According to PBEsol, La2MoN2O2 (P-6m2) (at 1.5 GPa) has a (V − V_0)/V_0 of -0.885 %.
At the PBEsol level, Ti2V2CN (I-4m2) shows a V/N of 11.7 Å³/atom.
According to PBEsol, CoNi3Ge2Si2 (Pm) (+2.4% biaxial strain in the (001) plane) has a density of states within about 0.2 eV of the Fermi energy of 0.304 states/eV per atom, a strain energy E_s of 11.86 meV per atom and an average of the two in-plane principal stresses (tension taken as positive) of 6.182 GPa.
At the PBEsol level, GdScTe2 (R-3m) (-1.6% uniaxial strain along [1-100]) (remark: doubtful) shows a density of states within about 0.2 eV of the Fermi energy of 1.017 states/eV per atom and a near-E_F spin polarization of -45.42 %.
At the MACE-MPA-0+D3(BJ) (machine-learned potential) level, In2Ga2Se3Te (P3m1) shows a lowest optical-branch frequency at the BZ center (negative for an imaginary mode) of 21.18 cm-1.
According to vdW-DF-cx, ZrTiGe2 (R-3m) has an enthalpy of formation of -0.65 eV atom⁻¹.
At the PBEsol level, Re3CuZn4 (Im-3m) shows a V/N of 13.3 Å³/atom.
According to rSCAN, SnMgS2 (P4mm) has an effective mass of electrons of 0.28 mₑ.
According to HSE06, GaAl3As4 (Cm) (Cm order with 46% unlike pairs) (remark: doubtful: it includes the strain energy of another functional's geometry) has a total energy minus that of the Cm configuration in which 42% of pairs are unlike of 0.098 meV per atom.
According to vdW-DF-cx, Co2ZnO3 (C2/m) (spins ferromagnetic) has a V/N of 9.4 Å³/atom.
At the r²SCAN level, Sn3Se4Te2 (P-3m1) (+1% biaxial strain in the (0001) plane) (remark: doubtful: the k-mesh, or the interpolation on it, may be too coarse) shows a density of states within about 0.2 eV of the Fermi energy of 0.209 states/eV per atom.
At the LDA level, Sn3SSeTe (P3m1) shows a V/N of 26.1 Å³/atom.
According to BLYP, Cd2SbI (R-3m) has a density of states within about 0.2 eV of the Fermi energy of 0.317 states/eV per atom and a Fermi velocity averaged over the Fermi surface of 6.714 10⁵ m/s.
According to r²SCAN, Cd2NiTa2O8 (C2/c) has a maximum local spin moment of 1.710 Bohr magnetons.
According to r2SCAN+rVV10, RuRhCo2 (Cmmm) (-0.8% biaxial strain in the (001) plane) has a density of states within about 0.2 eV of the Fermi energy of 1.064 states/eV per atom, a Fermi velocity averaged over the Fermi surface of 3.324 10⁵ m/s, a near-E_F spin polarization of -18.72 % and a maximum local spin moment of 2.067 Bohr magnetons.
At the SevenNet-0 (machine-learned potential) level, RuCo2Ni2Si10 (R-3m) (+2% biaxial strain in the (0001) plane, other dimensions held) shows a strain energy E_s of 10.55 meV per atom and an average of the two in-plane principal stresses (tension taken as positive) of 5.926 GPa.
At the PET-MAD-S 1.6+D3(BJ) (machine-learned potential) level, berlinite AlPO4 (+2% biaxial strain in the (0001) plane) shows a strain energy E_s of 2.191 meV per atom and an average of the two in-plane principal stresses (tension taken as positive) of 1.350 GPa.
At the PBE level, MnFeCoNi (P2/m) (-1.5% biaxial strain in the (001) plane) shows an a of 4.295 Å, a b-axis lattice constant of 2.436 Å, a cell parameter along the c axis of 4.371 Å, a ρ_calc of 8.813 g/cm3, a mean nearest-neighbor separation of 2.436 Å and a d_min(Mn–first shell) of 2.436 Å.
According to PBEsol, breithauptite (NiSb) (P6_3/mmc) (+2% uniaxial strain along [0001]) has a density of states within about 0.2 eV of the Fermi energy of 0.483 states/eV per atom, a Fermi velocity averaged over the Fermi surface of 6.367 10⁵ m/s, a strain energy E_s of 2.531 meV per atom and a uniaxial stress (tension positive) of 2.762 GPa.
According to LAK, TiAl (P-6m2) has a density of states within about 0.2 eV of the Fermi energy of 1.121 states/eV per atom and a Fermi velocity averaged over the Fermi surface of 3.248 10⁵ m/s.
At the LDA level, Sr2ZrSnO6 (I4/m) (+1.6% uniaxial strain along [001]) shows a strain energy E_s of 3.029 meV per atom and a uniaxial stress (tension positive) of 4.486 GPa.
At the PBEsol level, In5N2P2As (I-4m2) (-2% biaxial strain in the (001) plane) shows an a of 3.865 Å, a cell parameter along the c axis of 28.31 Å, a ρ_calc of 5.803 g/cm3, a mean nearest-neighbor separation of 2.344 Å, a d_min(P–first shell) of 2.491 Å and a distance from phosphorus to the furthest atom in its first coordination sphere of 2.495 Å.
According to PBEsol, ZrNbN2 (P-6m2) (-0.5% biaxial strain in the (0001) plane) has a density of states within about 0.2 eV of the Fermi energy of 0.359 states/eV per atom, a Fermi velocity averaged over the Fermi surface of 4.412 10⁵ m/s, a strain energy E_s of 1.157 meV per atom and an average of the two in-plane principal stresses (tension taken as positive) of -3.256 GPa.
According to LDA, Ba2ZrTiO6 (Fm-3m) (-1.5% uniaxial strain along [110]) has an effective mass of electrons of 0.56 mₑ.